Computed values

| formula | symmetry | case | theory | remark | defect formation energy [eV] |
|---|---|---|---|---|---|
| VZr6Sb2 | P31m, #157 | point defect v_Zr[0] (11-fold site), 27-atom cell, chemical potentials of the pure elements | r²SCAN | - | 2.82 |
| Al3FeSi2 | I4cm, #108 | point defect V_Fe[0], 24-atom cell, chemical potentials of the pure elements | mBEEF | - | 2.75 |
| La6Sb3As2Te | C2/m, #12 | point defect V_La[0] (next to 3 As and 3 Sb), 36-atom cell, chemical potentials of the pure elements | PET-OMAD-S (machine-learned potential) | - | 3.47 |
| TiZr2Hf2N5 | I4mm, #107 | point defect V_Hf[0] (site 1 of 2), 50-atom cell, chemical potentials of the pure elements | r2SCAN+SOC | doubtful: it includes the strain energy of another functional's geometry | 1.57 |
| LaNi8P2 | C2/m | neutral Ni vacancy (next to 9 Ni and 1 P), 33-atom cell, from the pure elements | MACE-MPA-0 (machine-learned potential) | - | 1.39 |
| C14 Mn2Nb | - | point defect V_Mn[0] (site 2 of 2), Nb-rich limit, 36-atom supercell | r²SCAN | - | 2.17 |
| CaLu2O4 | Fd-3m | neutral O vacancy, 28-atom cell, from the pure elements | LDA | doubtful: it includes the strain energy of another functional's geometry | 7.10 |
| MoWS2Te2 | Pm, #6 | point defect S_Te[0] (site 4 of 4), 24-atom cell, chemical potentials of the pure elements | HSE06 | doubtful: it includes the strain energy of another functional's geometry | -1.20 |
| AlScY2N4 | I-4, #82 | point defect Sc_Al[0], 40-atom cell, chemical potentials of the pure elements | LDA | doubtful: it includes the strain energy of another functional's geometry | -1.33 |
| MgFeCo3O8 | R-3m | neutral O vacancy (3-fold site), 26-atom cell, from the pure elements | r²SCAN | doubtful: the cell isn't fully relaxed | 2.93 |
| Co8NbTa2Ti | Pmm2, #25 | point defect V_Co[0] (site 3 of 4), 24-atom cell, chemical potentials of the pure elements | PBEsol | - | 2.22 |
| Zr4AuGa | P4/mcc | neutral Au-on-Zr antisite, 24-atom cell, from the pure elements | HSE06 | doubtful: it includes the strain energy of another functional's geometry | -0.03 |
| Fe3V2Ta | P4/mmm, #123 | point defect v_Fe[0] (4-fold site), 24-atom cell, chemical potentials of the pure elements | r²SCAN | doubtful: the cells may be in different spin or electronic states, so their differences needn't come from the stated change | 0.68 |
| Ir5Ta3 | Cmmm, #65 | point defect V_Ta[0] (next to 10 Ir and 2 Ta), Ir-rich limit, 32-atom supercell | BEEF-vdW | doubtful: it includes the strain energy of another functional's geometry | 0.99 |
| Ta2MoVS8 | Pmm2 | neutral S-on-Ta antisite (site 1 of 2), 24-atom cell, from the pure elements | PET-OMat-S (machine-learned potential) | doubtful: it includes the strain energy of another functional's geometry | 5.84 |
| Zn2Cu9Ge | P4/mmm, #123 | point defect Zn_Ge[0], 48-atom cell, chemical potentials of the pure elements | MS-B86bl | doubtful: it includes the strain energy of another functional's geometry | -0.10 |
| ordered Ta0.25Nb0.75C | Pm-3m, #221 | point defect V_Nb[0], 32-atom cell, chemical potentials of the pure elements | optB88-vdW | doubtful: it includes the strain energy of another functional's geometry | 4.14 |
| ordered YTe0.5Se0.5 | P4mm, #99 | point defect V_Se[0], 32-atom cell, chemical potentials of the pure elements | r²SCAN | - | 4.26 |
| ordered Mg0.5Zn0.5Rh | P4/mmm, #123 | point defect Mg_Zn[0], 32-atom cell, chemical potentials of the pure elements | HSE06 | doubtful: it includes the strain energy of another functional's geometry | -0.11 |
| Sn2Zn2Ca | P4/nmm, #129 | point defect Sn_Ca[0], 30-atom cell, chemical potentials of the pure elements | PBEsol | - | 2.34 |
| WTa3Se8 | - | point defect V_Se[0] (site 3 of 4) in a sheet, 36-atom cell, chemical potentials of the pure elements | MS-PBEl | doubtful: it includes the strain energy of another functional's geometry | 2.78 |
| CrCoLa2O6 | R-3, #148 | point defect V_Cr[0], 40-atom cell, chemical potentials of the pure elements | r²SCAN | doubtful: it includes the strain energy of another functional's geometry | 3.68 |
| NiSrGe2 | P2/m, #10 | point defect Ni_i[0], 32-atom cell, chemical potentials of the pure elements | PET-OMat-S (machine-learned potential) | - | 1.03 |
| AlGa2Hf2 | Fdd2, #43 | point defect Ga_Al[0], 30-atom cell, chemical potentials of the pure elements | r²SCAN | - | 0.05 |
| AlAgLa4 | P4/mmm, #123 | point defect Ag_La[0] (next to 4 Ag, 1 Al and 9 La), 24-atom cell, chemical potentials of the pure elements | PBEsol | - | -0.04 |
| Ga3As2Sb | P-4m2 | neutral Ga-on-As antisite (site 1 of 3), 24-atom cell, from the pure elements | OFR2 | doubtful: it includes the strain energy of another functional's geometry | 1.60 |
| ordered ZnSe0.75Te0.25 | Pmm2, #25 | point defect H_i[0], 32-atom cell, chemical potentials of the pure elements | LDA | doubtful: it includes the strain energy of another functional's geometry | 1.67 |
| Zn4Be2SeTe5 | Cm, #8 | point defect V_Be[0] (next to 4 Te), 36-atom cell, chemical potentials of the pure elements | PET-OMAD-S (machine-learned potential) | - | 1.67 |
| BaPt2Ga2 | I4/mmm | neutral Ba interstitial, 25-atom cell, from the pure elements | HSE06 | doubtful: it includes the strain energy of another functional's geometry | 1.97 |
| ordered WS0.25Te1.75 | Cm, #8 | point defect S_i[0], 24-atom cell, chemical potentials of the pure elements | rVV10 | - | 1.49 |
| In4Al3As4Sb3 | Imm2 | neutral In vacancy (site 3 of 4), 28-atom cell, from the pure elements | PBEsol | doubtful | 3.21 |
| spinel Al5LiO8 | - | point defect Al_Li[0], 56-atom cell, chemical potentials of the pure elements | MACE-MPA-0 (machine-learned potential) | - | 2.11 |